Within DFT-PBEsol, CoAg5 (space group Cmmm, #65) (remark: not the ground state) is found to have a lowest optical phonon at the zone centre (negative if imaginary) of 103.1 cm⁻¹.
SnBi4S7 (space group P-3m1, #164) was studied in DFT (LDA), where its lowest optical phonon at the zone centre (negative if imaginary) equals 20.83 cm⁻¹.
Rh2AuGe (space group P4/mmm, #123) (lattice fixed to that of Rh2CuGe) was studied in PET-OMat-S (machine-learned potential), where its lowest optical phonon at the zone centre (negative if imaginary) equals 40.49 cm⁻¹.
BaMoBiO6 (space group P312, #149) (lattice fixed to that of BaMoSbO6) was studied in SevenNet-l3i5 (machine-learned potential), where its lowest optical phonon at the zone centre (negative if imaginary) equals -41.64 cm⁻¹.
ScTiAuGa (space group P4mm, #99) was studied in hybrid DFT (HSE06), where its lowest optical phonon at the zone centre (negative if imaginary) equals 90.66 cm⁻¹.
Within DFT-PBEsol, K3Ag3Bi2 (space group R-3m, #166) is found to have a lowest optical phonon at the zone centre (negative if imaginary) of 48.73 cm⁻¹.
Within DFT (r2SCAN), ZrHgSe2 (space group R-3m, #166) is found to have a lowest optical phonon at the zone centre (negative if imaginary) of 19.27 cm⁻¹.
Within DFT (r2SCAN), Cs3RbCl4 (space group Cmmm) is found to have a lowest optical phonon at the zone centre (negative if imaginary) of 29.87 cm⁻¹, a mean electronic relative permittivity of 2.306 and a long-wavelength refractive index (mean over directions) of 1.518.